Computed values

Compound  Symmetry  System  Functional  Remark  Result  measured
tetragonal AuF  #139  -  r2SCAN+rVV10  -  ρ 11.63 g/cm^3; lattice parameter a 3.432 Å  -
Sc4PAsBiSb  P2/m  -  vdW-DF-cx  -  N(E) within ~0.4 eV of EF 0.303 states/eV per atom  -
hexagonal AlLuO₃  #187  -  HSE06+BSE  doubtful  ground-state direct-exciton binding energy 0.849 eV; n(589 nm) with excitonic effects 1.893  AlLuO3 (Pnma): refractive index 1.94 (298 K, Ce-activated)
monoclinic Fr₄SeS₅  #8  -  r2SCAN  -  ΔEf -0.95 eV per atom  -
monoclinic Sr₂CdAgIn₂  #8  -  SevenNet-0 (machine-learned potential)  -  mean atomic volume 29.1 Å³ per atom  -
Heusler MgNi₂In  #225  -  MS-PBEl  -  N(E) within ~0.2 eV of EF 0.630 states/eV per atom; mean Fermi velocity ⟨vF⟩ 5.364 10⁵ m/s  -
tetragonal LaY₄Cu  #123  -  PBEsol  -  N(E) within ~0.2 eV of EF 1.533 states/eV per atom; modulus of rigidity (Hill average) 22.32 GPa; Hill Young's modulus EH 57.52 GPa; single-crystal elastic constant C11 82.82 GPa; single-crystal elastic constant C12 23.17 GPa; single-crystal elastic constant C13 36.78 GPa  -
RhIn6  P4/mmm  on the lattice of NiIn6  PBEsol  -  N(E) within ~0.2 eV of EF 0.496 states/eV per atom  -
tetragonal AgFeS₂  #82  -  PBEsol  -  total magnetic moment per atom 0.00 Bohr magnetons per atom  -
SrMg3SnN4  Cm  -  r2SCAN  -  mean atomic volume 14.1 Å³ per atom  -
triclinic GaPOS₃  #1  [001] axis strained by +2.4%, remaining dimensions unchanged  r2SCAN  -  energy difference ΔE with respect to the unstrained lattice 1.822 meV/atom; uniaxial tensile stress (negative in compression) 1.144 GPa  -
tetragonal Ag₂ZnGeTe₄  #82  -  r2SCAN  without LO-TO splitting  highest optical phonon frequency at Γ 214 cm-1  -